Crystal & Space group & System & Theory & Result \\
\hline
AuCrTe4 & P2/m & (10-1) surface, ending in half a plane of Au over Te & r²SCAN+rVV10 & sphere-integrated magnetisation of the outermost chromium atoms 3.10 μ_B \\
Au4V & I4/m, No. 87 & (101) facet, Au termination above Au and V & r2SCAN meta-GGA & sphere-integrated magnetisation of the outermost vanadium atoms 2.38 μ_B \\
Fe2YSi2 & I4/mmm, No. 139 & (103) facet, Fe termination above Si & r2SCAN meta-GGA & sphere-integrated magnetisation of the outermost iron atoms 2.55 μ_B \\
BaCo2As2O8 & R-3, No. 148 & (01-12) facet, O termination above Co & r²SCAN+U & sphere-integrated magnetisation of the outermost cobalt atoms 2.50 μ_B \\
MnSb2Te4 & C2/m & (010) surface, ending in MnSb2Te4 over MnSb2Te4 & r²SCAN+rVV10 & sphere-integrated magnetisation of the outermost manganese atoms 4.35 μ_B \\
Au11Mn3 & C2/m, No. 12 & (100) facet, 2 Au termination above 2 Au and MnAu & r2SCAN meta-GGA & sphere-integrated magnetisation of the outermost manganese atoms 4.38 μ_B \\
Pd2Mn & Pnma, No. 62 & (001) facet, Pd termination above Mn & r2SCAN meta-GGA & sphere-integrated magnetisation of the outermost manganese atoms 4.26 μ_B \\
hexagonal InSc3 & P63/mmc, No. 194 & (10-10) facet, ScIn termination above 2 Sc & r2SCAN meta-GGA & sphere-integrated magnetisation of the outermost scandium atoms 0.00 μ_B \\